monoclinic HfO2 in #14, F–vacancy complex (F_O–V_O), S = 1/2 center of charge 0 and roughly C1 symmetry, on one O site coordinated by 4 Hf at 2.20 Å on average and another by 3 Hf at 2.08 Å on average
functional: r2SCAN on HSE06 geometries
total net spin on fluorine atoms: 0.05 electrons
total net spin on hafnium atoms: 0.69 electrons
total net spin on oxygen atoms: 0.26 electrons

α-quartz SiO2 in P3221, Mg on Si's site next to interstitial F, charge -2, spin 1/2, about C1 symmetry
functional: r2SCAN on HSE06 geometries
total net spin on fluorine atoms: 0.12 electrons
total net spin on magnesium atoms: 0.00 electrons
total net spin on oxygen atoms: 0.90 electrons
total net spin on silicon atoms: -0.02 electrons